First-principles data

crystal & space group & theory & result \\
\hline
LaAu2Zn6 & P4/mmm & r²SCAN & ρ × λ (worst axis) 24.7 ×10⁻¹⁶ Ω m² \\
Ba$_{8}$Ag$_{2}$Ga & No. 8 & r²SCAN & ρ × λ (worst axis) 91.3 ×10⁻¹⁶ Ω m²; current spin polarization 35 % \\
MnAu$_{6}$Ga$_{2}$ & No. 15 & r²SCAN & ρ × λ (worst axis) 20.8 ×10⁻¹⁶ Ω m²; current spin polarization 26 % \\
Na$_{2}$InNpSe$_{4}$ & No. 10 & r²SCAN+rVV10 & ρ × λ (worst axis) 461 ×10⁻¹⁶ Ω m²; current spin polarization 43 % \\
tetragonal Heusler Rh$_{2}$FeSn & - & r²SCAN & ρ × λ (worst axis) 23.2 ×10⁻¹⁶ Ω m²; current spin polarization 69 % \\
Ca2YSnO & P4/mmm & r²SCAN & ρ × λ (worst axis) 21.5 ×10⁻¹⁶ Ω m² \\
CuAuAl & No. 12 & r²SCAN & ρ × λ (worst axis) 13.1 ×10⁻¹⁶ Ω m² \\
Rh$_{4}$Sn$_{3}$Sb & No. 6 & r²SCAN & ρ × λ (worst axis) 33.5 ×10⁻¹⁶ Ω m² \\
Y3In5 & Cmcm & r²SCAN & ρ × λ (worst axis) 30.7 ×10⁻¹⁶ Ω m² \\
Sc$_{11}$Ag$_{4}$Zn$_{9}$ & No. 65 & r²SCAN & ρ × λ (worst axis) 23.1 ×10⁻¹⁶ Ω m² \\
Ca$_{6}$ZnGa$_{3}$ & No. 11 & r²SCAN & ρ × λ (worst axis) 113 ×10⁻¹⁶ Ω m² \\
LaFeNiAs$_{2}$ & No. 119 & r²SCAN & ρ × λ (worst axis) 32.3 ×10⁻¹⁶ Ω m² \\
Ta$_{6}$NbRu$_{5}$ & No. 71 & r²SCAN & ρ × λ (worst axis) 19.4 ×10⁻¹⁶ Ω m² \\
LaMg$_{6}$Ag$_{4}$ & No. 187 & r²SCAN & ρ × λ (worst axis) 19.3 ×10⁻¹⁶ Ω m² \\
MgZrZn$_{10}$ & No. 47 & r²SCAN & ρ × λ (worst axis) 27.1 ×10⁻¹⁶ Ω m² \\
YIrAl$_{4}$Si$_{2}$ & No. 123 & r²SCAN & ρ × λ (worst axis) 29.1 ×10⁻¹⁶ Ω m² \\